[RPBE//rev-vdW-DF2] splitting of chemisorbed Al(CH3)2F into adsorbed Al(CH3)2 and a fluorine adatom on Al-terminated RuAl(100) (remark: this method puts whole depositions too far uphill): ΔE of reaction with adsorbates at infinite separation = 0.64 eV
[rev-vdW-DF2//r2SCAN+rVV10] Si(100)-(2×1), with one Cl on each dimer atom, etch step (*Ge)SiCl3 + Cl(g) → *Ge• + SiCl4(g) (Cl• breaking the last Si-Ge back bond, from the Si side; once the site has reacted with 2 Cl2; Ge in place of three of the site's Si neighbours), 1.18 nm² cell (remark: not checked against measurements; includes the strain of a crowded layer; other bonds change too; without the halogen atom's spin-orbit coupling): ΔE_rxn (separated reactants → separated products) = -4.19 eV, reaction energy with products still adsorbed, relative to the separated reactants = -4.49 eV